* an O vacancy near the interface of monoclinic HfO2(001) on amorphous SiO2, 4.6 Å into the amorphous SiO2 from interface 2, at a site bonded to 2 Si: HISS (remark: one site in one model; a metastable level in HSE06; the same calculation in HSE06 missed its lab check) defect level (+1/0) measured from the valence band edge of monoclinic HfO2 1.67 eV